Calculated properties

According to vdW-DF-cx, SnHf2GeO8 (space group Pmmn, no. 59) (remark: doubtful: it includes the strain energy of another functional's geometry) has a relative energy vs. Immm ordering of 30.46 meV/atom.

At the r²SCAN level, AgLi2AsI6 (space group R-3, no. 148) (at 4 GPa) shows a computed direct gap Eg,dir of 2.160 eV.